LAK on r2SCAN geometries run on a-InGaZnO4 model prepared by cooling at 270 K/ps, Ga atom (bonded to 4 O; 2.60 Å from the defect) at interstitial H (charge -1; as a hydroxyl; nearest metals Ga at 2.5 Å, Zn at 2.6 Å, Ga at 2.6 Å, In at 2.8 Å and Ga at 3.0 Å) (remark: such values missed their lab check; a learned potential made the glass; metals trap two of the electrons, and in HSE06 such forms are almost never as stable as charge +1; includes a lasting rearrangement of the glass) finished: ⁷¹Ga NMR quadrupolar coupling parameter C_Q = -18.1 MHz
HSE06 on r2SCAN geometries run on amorphous In-Ga-Zn-O (In:Ga:Zn = 4:2:3), Ga atom (with a share of the trapped electrons; neighbours O at 1.86, 1.89 and 1.90 Å; nearest metal In at 2.69 Å; 1.5 Å from the defect) at an O vacancy (charge 0; the missing O was bonded to 1 In, 1 Ga and 1 Zn; nearest metals Ga at 1.5 Å, In at 1.7 Å, Zn at 2.3 Å, In at 3.2 Å and Zn at 3.4 Å) (remark: such values missed their lab check; a learned potential made the glass; the sign means little, as η is near 1) finished: ⁷¹Ga NMR quadrupolar coupling parameter C_Q = 12.8 MHz, asymmetry parameter η of the electric field gradient tensor = 0.98
LAK on r2SCAN geometries run on amorphous In-Ga-Zn-O (In:Ga:Zn = 1:2:1), Ga atom (bonded to 5 O at 1.83 to 2.25 Å), defect-free, melt-quenched sample 3 (remark: such values missed their lab check; a learned potential made the glass) finished: ⁷¹Ga NMR quadrupolar coupling parameter C_Q = -25.8 MHz
r²SCAN run on a-Ga2O3, Ga atom (bonded to 4 O; 3.04 Å from the defect) at an O vacancy holding one H (charge +1; as H on metal; the missing O was bonded to 3 Ga; nearest metals Ga at 1.8 Å, Ga at 2.0 Å, Ga at 2.9 Å, Ga at 3.0 Å and Ga at 3.4 Å) (remark: such values missed their lab check; a learned potential made the glass) finished: ⁷¹Ga NMR quadrupolar coupling parameter C_Q = -19.7 MHz, asymmetry parameter η of the electric field gradient tensor = 0.33
HSE06 on r2SCAN geometries run on amorphous In-Ga-Zn-O (In:Ga:Zn = 1:3:6), Ga atom (bonded to 4 O at 1.85 to 1.90 Å), defect-free, melt-quenched sample 4 (remark: such values missed their lab check; a learned potential made the glass) finished: ⁷¹Ga NMR quadrupolar coupling parameter C_Q = 23.3 MHz
LAK on r2SCAN geometries run on non-crystalline In-Ga oxide of metal composition In:Ga = 3:1, Ga atom (bonded to 4 O; 3.33 Å from the defect) at an O vacancy (charge 0; the missing O was bonded to 2 In and 2 Ga; nearest metals Ga at 1.8 Å, In at 1.9 Å, Ga at 2.2 Å, In at 2.7 Å and Ga at 3.3 Å) (remark: such values missed their lab check; a learned potential made the glass; it may ionize in a larger cell) finished: ⁷¹Ga NMR quadrupolar coupling parameter C_Q = -10.5 MHz
LAK on r2SCAN geometries run on amorphous In-Ga-Zn-O (In:Ga:Zn = 3:2:1), Ga atom (bonded to 4 O at 1.81 to 1.94 Å), defect-free, melt-quenched sample 2 (remark: such values missed their lab check; a learned potential made the glass) finished: ⁷¹Ga NMR quadrupolar coupling parameter C_Q = 26.8 MHz
HSE06 on r2SCAN geometries run on non-crystalline Ga-Zn oxide of metal composition Ga:Zn = 1:2, Ga atom (bonded to 4 O; 3.62 Å from the defect) at an O vacancy (charge +2; the missing O was bonded to 2 Ga and 2 Zn; nearest metals Ga at 2.1 Å, Zn at 2.4 Å, Zn at 2.8 Å, Ga at 3.0 Å and Zn at 3.4 Å) (remark: such values missed their lab check; a learned potential made the glass; includes a lasting rearrangement of the glass) finished: ⁷¹Ga NMR quadrupolar coupling parameter C_Q = 23.5 MHz
HSE06 on r2SCAN geometries run on amorphous In-Ga-Zn-O (In:Ga:Zn = 1:1:4), Ga atom (bonded to 4 O; 3.92 Å from the defect) at an O vacancy (charge 0; the missing O was bonded to 1 In, 1 Ga and 1 Zn; nearest metals Ga at 1.4 Å, In at 1.8 Å, Zn at 2.5 Å, In at 3.5 Å and In at 3.5 Å) (remark: such values missed their lab check; a learned potential made the glass; the sign means little, as η is near 1) finished: ⁷¹Ga NMR quadrupolar coupling parameter C_Q = 12.3 MHz
LAK on r2SCAN geometries run on amorphous Ga-Zn oxide (Ga:Zn = 2:1), Ga atom (bonded to 4 O; 2.62 Å from the defect) at interstitial H (charge -1; as a hydroxyl; nearest metals Ga at 2.4 Å, Ga at 2.4 Å, Ga at 2.5 Å, Ga at 2.5 Å and Ga at 2.6 Å) (remark: such values missed their lab check; a learned potential made the glass; metals trap two of the electrons, and in HSE06 such forms are almost never as stable as charge +1) finished: ⁷¹Ga NMR quadrupolar coupling parameter C_Q = -14.8 MHz
HSE06 on r2SCAN geometries run on amorphous In-Ga-Zn-O (In:Ga:Zn = 2:2:1), Ga atom (bonded to 5 O at 1.85 to 2.11 Å), defect-free, melt-quenched sample 4 (remark: such values missed their lab check; a learned potential made the glass) finished: ⁷¹Ga NMR quadrupolar coupling parameter C_Q = -15.1 MHz
LAK on r2SCAN geometries run on amorphous In-Ga-Zn-O (In:Ga:Zn = 1:4:1), Ga atom (with a share of the trapped electrons; neighbours O at 1.87, 1.91 and 1.92 Å; nearest metal In at 2.67 Å; 1.65 Å from the defect) at an O vacancy (charge 0; the missing O was bonded to 1 In and 1 Ga; nearest metals Ga at 1.6 Å, In at 1.7 Å, Ga at 2.8 Å, Zn at 3.0 Å and Ga at 3.7 Å) (remark: such values missed their lab check; a learned potential made the glass) finished: ⁷¹Ga NMR quadrupolar coupling parameter C_Q = -18.4 MHz, asymmetry parameter η of the electric field gradient tensor = 0.56
LAK on r2SCAN geometries run on amorphous In-Ga-Zn oxide (In:Ga:Zn = 2:1:1), Ga atom (bonded to 4 O at 1.81 to 1.92 Å) (the lower in coupling of 2 such), defect-free, quenched sample 5 (remark: such values missed their lab check; a learned potential made the glass) finished: ⁷¹Ga NMR quadrupolar coupling parameter C_Q = -18.5 MHz
r²SCAN run on amorphous In-Ga-Zn-O (In:Ga:Zn = 1:3:2), Ga atom (bonded to 4 O at 1.82 to 1.89 Å), defect-free, melt-quenched sample 5 (remark: such values missed their lab check; a learned potential made the glass) finished: ⁷¹Ga NMR quadrupolar coupling parameter C_Q = -13.3 MHz, asymmetry parameter η of the electric field gradient tensor = 0.57